We ran optB88-vdW on rev-vdW-DF2 geometries on an ordered monolayer of the phosphonic acid C11H25O4P (R-PO(OH)2 → RPO3H* + ½ H2, R = 11-hydroxyundecyl) on bare W(110) (4.04 molecules per nm², 2 per cell) (remark: not checked against measurements) and found that its grafting energy per molecule from the vapour onto the ungrafted surface (favourable when negative) is -4.07 eV.
We ran r²SCAN ΔSCF on the mean line of the regular N atoms inside the electrode in a stack of m-HfO<sub>2</sub>(010) with TiN(001) top and bottom electrodes and 3.7 additional O atoms per nm² (remark: one small model of the interface) and found that its N 1s binding energy relative to the Fermi level, calibrated to one measured line is 397.16 eV.
We ran r²SCAN with semicore states on an O atom (bonded to 1 Ga and 3 Zn at 1.84 to 2.10 Å) in amorphous In-Ga-Zn-O (In:Ga:Zn = 1:3:2) (defect-free, melt-quenched sample 4) (remark: such values missed their lab check; a learned potential made the glass) and found that its nuclear quadrupole coupling constant C_Q of ¹⁷O is -1.75 MHz.
We ran r²SCAN+rVV10 on wurtzite AlN doped with 8.33% In on the cation sites (film orientation (0001), -1% biaxial strain, Al<sub>44</sub>In<sub>4</sub>N<sub>48</sub> simulation cell, one quasi-random structure) and found that its average volume per cation is 21.17 Å3, its c/a axial ratio is 1.630, its average internal cell parameter u, in units of c is 0.3784 and its mean biaxial stress (tension positive) is -4.8 GPa.